## rock-salt dysprosium arsenide
Meep, on r2SCAN results
ER of the wire-grid polarizer (WGP) at 193 nm: 21.6 dB
wire-grid transmittance T at λ = 193 nm: 31 %